DFT results

With HSE06, we obtain for MgCd2WO6 [#146] a theoretical smallest direct gap of 4.096 eV. With WC, we obtain for Hg3NI3 [Pm] (remark: doubtful: the gap is so narrow that the bands may be crossed or inverted) a theoretical smallest direct gap of 0.048 eV. With BEEF-vdW, we obtain for Cl [P21/c] (at 3 GPa) (remark: doubtful: it relaxed to a cell whose proportions differ from the given one's by over 8%) a theoretical smallest direct gap of 2.572 eV. With QSGW, we obtain for ZrPtS2Se2 [#156] (fixed TiPtS2Se2 cell) a theoretical smallest direct gap of 1.738 eV.